Calculated properties

## otherwise adsorbate-free InAs(110) surface, reaction H2(g) + CH3* → H* + CH4(g) (exchange with a surface group; the molecule's H atom bonds to the surface group's C atom, and the rest of the molecule stays on the surface) at a surface In atom, neighbouring As capped by H, 1.57 nm² simulation cell
r2SCAN+rVV10 results
Bader charge of reacting In (TS): 0.93 e
Bader charge of reacting C (TS): -0.40 e

## zinc-blende GaAs [F4̄3m, cubic], S-vacancy pair (SAs–VGa), charge -1, spin 1/2, about Cs symmetry, nucleus: S with 3 Ga at 2.37 Å, part of the defect, 3.93 Å from the atom with the most spin
DD-PBE0 on HSE06 geometries results
e²Qq/h of ³³S: 19.6 MHz
spin density integrated over the atom's Voronoi cell: 0.004 electrons

## SiCH₃* + H* → CH₄* + Si* step on the Co/Si-terminated (110) facet of CoSi₂
optB88-vdW//rev-vdW-DF2 results
remark: the same calculation in rev-vdW-DF2 missed its lab check
E_act vs. separately adsorbed reactants: 2.20 eV

## gas-phase dissociation BMe3(thf) → BMe3 + THF, thf: tetrahydrofuran
r2SCAN-D4//ωB97X-D3(BJ) results
remark: not checked against measurements
BDE at 0 K: 0.26 eV